HgZnNiF6 in P-31c by r2SCAN+U -> gap slope with pressure 20.9 meV/GPa, calculated gap slope with log volume -1.80 eV, calculated least direct gap slope with log volume -1.84 eV, log moment slope with log volume -0.01, hydrostatic bulk modulus 86.1 GPa